DFT results

r2SCAN on r2SCAN+rVV10 geometries predicts that one HF molecule in a-SiOₓ (x = 1.5, Si44O66 model) (at one cell's bottleneck, in a ring of 7 Si and 5 O atoms, centred 2.16 Å from the nearest atom of the undisturbed glass, closest contact H to O 1.61 Å) (remark: not checked against measurements; the glass is a bond-switching model) has a barrier to permeation (highest point of the easiest path through the glass, relative to the free gas) of 0.16 eV and a barrier to diffusion (highest point of the easiest path through the glass, relative to the lowest site) of 0.61 eV.